Relaxed structures from a DFT study of an O vacancy holding one H in amorphous In-Ti oxide (In:Ti = 5:1)

They can include metastable forms and reference structures, such as a clean host or a free molecule. Learned potentials proposed many of the starting structures, and made any amorphous part.

A periodic cell (HIn50O94Ti10, charge +1), relaxed in HSE06:
155
Lattice="12.5482 0 0 0 12.5482 0 0 0 12.5482" pbc="T T T"
Ti 9.57 0.96 0.084
O 7.435 1.307 0.207
In 1.922 8.57 0.213
In 8.347 8.879 0.275
In 2.797 12.034 0.321
O 11.509 1.41 0.356
O 11.095 4.889 0.424
Ti 0.493 5.344 0.353
O 1.888 6.465 0.538
O 9.012 6.852 0.482
O 11.89 10.911 0.547
Ti 5.367 9.444 0.601
O 11.71 7.484 0.693
O 7.042 10.564 0.773
In 5.958 12.444 0.76
O 9.478 2.861 0.929
O 3.943 8.178 0.879
O 4.177 0.986 1.077
In 7.176 5.873 1.172
O 4.415 10.869 1.18
O 6.594 8.062 1.394
O 5.021 5.789 1.613
O 9.45 0.211 1.756
In 11.407 9.34 1.821
In 11.313 3.164 1.929
In 12.116 12.476 1.906
In 10.315 6.287 1.99
O 9.308 9.538 2.041
In 7.925 2.114 2.124
O 3.225 3.279 2.054
O 0.426 4.44 2.108
O 1.083 9.055 2.102
O 1.703 12.234 2.159
O 7.053 3.991 2.423
O 6.812 0.328 2.692
In 8.205 11.185 2.679
In 5.038 4.008 2.796
In 3.923 7.308 2.826
In 3.361 1.179 3.004
O 8.235 6.323 3.033
O 11.7 1.521 3.291
O 10.315 4.54 3.33
O 2.144 6.41 3.298
O 11.097 7.745 3.318
In 2.156 10.513 3.276
In 1.998 4.324 3.545
O 3.756 9.256 3.52
O 11.752 10.951 3.456
In 7.093 8.011 3.575
In 0.638 7.635 3.83
O 6.76 10.026 3.781
O 5.13 2.135 4.011
O 8.428 2.33 4.222
O 3.575 11.997 4.183
O 2.344 2.286 4.44
O 4.01 4.722 4.433
In 8.206 4.657 4.367
O 5.305 7.123 4.423
O 8.638 12.073 4.648
In 6.792 0.979 4.716
In 10.115 1.053 4.67
In 4.999 10.476 4.691
O 1.049 9.461 4.857
In 11.319 4.632 5.205
In 10.139 7.612 5.208
Ti 12.224 10.888 5.242
O 0.939 12.288 5.226
In 0.57 1.907 5.415
O 0.818 4.186 5.363
O 12.181 6.61 5.395
O 8.075 7.935 5.38
O 6.646 4.638 5.733
O 11.098 2.569 5.784
In 4.313 2.935 5.772
Ti 4.353 6.252 5.81
O 9.621 5.65 5.886
O 10.744 9.47 5.923
O 5.882 12.084 5.936
O 2.728 7.036 5.964
O 10.944 12.112 6.04
In 2.843 12.129 6.218
O 3.668 10.259 6.293
In 9.133 10.879 6.37
O 6.247 2.032 6.729
In 2.126 8.971 6.738
O 3.642 4.626 6.79
In 1.066 5.795 6.853
O 3.338 1.514 7.007
O 0.305 10.477 7.14
In 7.037 7.848 7.203
O 5.109 7.022 7.282
O 0.463 1.587 7.518
O 8.129 12.365 7.529
Ti 6.425 0.296 7.556
In 7.205 3.856 7.552
O 8.33 9.418 7.569
O 0.625 7.744 7.666
H 3.569 4.617 7.761
O 9.207 3.716 7.93
O 11.853 4.765 7.889
In 11.052 2.754 8.021
In 11.589 9.056 8.018
In 12.023 12.219 8.085
In 9.85 5.696 8.229
O 1.925 12.078 8.175
O 7.735 6.287 8.432
Ti 2.229 1.375 8.509
O 10.483 0.913 8.623
O 5.361 11.833 8.722
O 1.93 5.626 8.782
O 2.783 9.064 8.774
O 5.974 9.117 8.803
O 10.356 7.638 8.895
O 10.512 10.654 8.966
O 6.799 1.236 9.382
In 4.431 7.897 9.417
O 6.75 4.143 9.546
In 8.901 9.164 9.537
In 8.815 0.263 9.597
O 1.577 2.572 9.684
In 4.49 4.088 9.709
In 1.265 7.475 9.685
In 0.608 4.445 9.848
In 1.819 10.71 9.767
O 3.294 0.657 9.875
Ti 6.022 10.507 9.973
O 0.201 9.31 10.073
O 7.733 10.897 10.11
Ti 5.047 0.718 10.154
O 11.556 3.114 10.244
O 0.159 12.198 10.204
Ti 7.305 6.056 10.32
O 9.498 5.547 10.404
O 5.42 6.377 10.474
O 7.78 7.76 10.784
O 12.524 6.216 10.912
O 9.04 2.108 10.959
O 2.918 7.605 10.956
In 0.204 1.581 11.137
In 11.358 10.74 11.07
O 5.07 2.212 11.237
In 7.072 2.803 11.164
O 5.354 11.948 11.298
In 10.621 7.08 11.411
O 9.971 9.132 11.435
O 5.363 9.355 11.365
O 9.801 12.217 11.412
In 10.007 3.877 11.486
O 3.833 4.415 11.665
O 2.225 10.411 11.782
O 7.314 4.848 11.908
O 1.088 3.951 12.005
O 1.826 1.213 12.32
In 3.967 6.301 12.283
In 3.153 2.745 12.541
